First-principles data

TASK predicts that an O vacancy near the interface of Al2O3 on cation-terminated In0.5Ga0.5As(001) (4.5 Å into the amorphous Al2O3 from interface 2, the lower cation-terminated (001) face of In0.5Ga0.5As against Al2O3, at a site bonded to 3 Al) (remark: one site in one model; shallow levels aren't counted; a lower structure may be missing) has a charge state stable throughout the band gap of In0.5Ga0.5As of 2 e.